First-principles data

1. HF-treated Si(110) (starting termination of one H per top Si, uptake of 2.4 HF per nm²), recoil ejection of SiF3 from the surface, kick along the outward normal to the group SiF3 as a whole, which has 1 Si-Si bond to the surface and whose Si lies 0.95 Å below the highest atom, 1.25 nm² cell at 0 K: HSE06 on r2SCAN geometries (remark: the same calculation in r2SCAN missed its lab check on differences between elements' cohesive energies) frozen-atom removal energy (to take neutral SiF3 far away with every atom frozen) 3.08 eV
2. clean amorphous HfO₂ after replacing O with 2 F at 0.8 nm⁻², recoil ejection of F from the surface, kick along the outward normal to the F atom, which has 2 F-Hf bonds to the surface and lies 0.57 Å below the highest atom, 1.19 nm² cell at 0 K: r²SCAN (remark: not checked against measurements; a learned potential made the glass) frozen-atom removal energy (to take neutral F far away with every atom frozen) 7.47 eV
3. rearranged form of amorphous Al2O3 with OH, recoil ejection of H from the surface, kick along the outward normal to the H atom, which has 1 H-O bond to the surface and is outermost, 1.11 nm² cell at 0 K: r²SCAN (remark: not checked against measurements; a learned potential made the glass) frozen-atom removal energy (to take neutral H far away with every atom frozen) 5.50 eV
4. (101) surface of α-cristobalite (SiO₂) with 4.9 Cl nm⁻², recoil ejection of Si from the surface, kick along the outward normal to the Si atom, which has 4 Si-O bonds to the surface and lies 3.37 Å below the highest atom, 1.63 nm² cell at 0 K: r²SCAN (remark: not checked against measurements) frozen-atom removal energy (to take neutral Si far away with every atom frozen) 21.48 eV
5. Si₀.₅Ge₀.₅(100)-(2×1) with one H per dimer atom plus 6.5 additional O per nm², recoil ejection of SiHO2 from the surface, kick along the outward normal to the group SiHO2 as a whole with ligands that it shared with its neighbours, which has 1 Si-O, 1 O-Ge and 1 O-Si bonds to the surface and whose Si lies 1.21 Å below the highest atom, 1.22 nm² cell at 0 K: PBEsol on r2SCAN geometries (remark: not checked against measurements) frozen-atom removal energy (to take neutral SiHO2 far away with every atom frozen) 11.58 eV